Simulation summary

compound, space group, system, functional, remark, binding energy (positive if they attract) [eV]
orthorhombic NiSi, No. 62, "H-O pair (interstitial H and O off-centre on a vacant Ni site), MnP-structured host, 96-site supercell, separation 2.02 Å, disjoint first-neighbour shells, local environment of H: 1 Ni, 2 Si and of O: 3 Si", PBEsol on rescaled r2SCAN geometries, not checked against measurements; may include binding to the vacancy beside O, 0.369